Formula	Space group	Case	Method	Remark	Result	experiment
V6MnCo	Cmmm	Cmmm atomic arrangement	PBEsol	-	volume 12.0 Å^3/atom	-
Fe2MnNiGe8	Immm	-	r²SCAN	doubtful	formation energy 0.16 eV/atom	-
Co4GeSi	P4/mmm	-	LDA	-	N(E) within ~0.2 eV of EF 1.595 states/eV per atom; spin polarization ratio near the Fermi energy -34.51 %; largest on-site spin moment 0.244 μB	-
ScHf3Co8	R3m	-	r²SCAN	-	density ρ 11.15 g cm⁻³; mean nearest-neighbour distance 2.528 Å; lattice constant a 4.803 Å; cell length c 23.52 Å; mean distance between the hafnium site and the 16 closest atoms 2.847 Å	-
Al5As4Bi	I-4	-	GFN1-xTB (tight binding)	-	K0 54 GPa	-
Tl4CdHgSi2Te8	P-42m	-	LDA	doubtful: it includes the strain energy of another functional's geometry	formation energy -0.15 eV/atom	-
HfZr2NbTe8	C2/m	-	r²SCAN+rVV10	-	N(E) within ~0.4 eV of EF 0.422 states/eV per atom	-
Mn4FePtNi4	P4mm	-	PBEsol	-	elastic modulus C13 157.2 GPa; elastic modulus C33 172.9 GPa; elastic modulus C44 120.8 GPa; largest on-site spin moment 3.440 μB; VRH Poisson's ratio 0.360; speed of sound (longitudinal, polycrystalline) 5.007 km/s	-
Hf3V2C3N2	I4/mmm	constrained to the Hf3Nb2C3N2 lattice	r²SCAN	-	elastic modulus C33 325.6 GPa; elastic modulus C44 140.3 GPa; VRH Poisson's ratio 0.192; speed of sound (longitudinal, polycrystalline) 6.255 km/s; transverse wave speed cT in a polycrystalline solid 3.861 km/s; Debye temperature from elastic constants 558.9 K	-
wurtzite mercury(II) sulfide	-	-	PBEsol	-	K0 60 GPa	HgS (α (cinnabar), P3121): bulk modulus = 19.4 GPa (298 K)
Ba3PtPd8	R-3m	on the lattice of Ca3PtPd8	r²SCAN	-	elastic modulus C33 238.0 GPa; elastic modulus C44 48.47 GPa; VRH Poisson's ratio 0.371; speed of sound (longitudinal, polycrystalline) 4.547 km/s; transverse wave speed cT in a polycrystalline solid 2.061 km/s; Debye temperature from elastic constants 262.7 K	-
Pt2NiCu2Al5	Cm	-	PBEsol	-	N(E) within ~0.2 eV of EF 0.276 states/eV per atom	-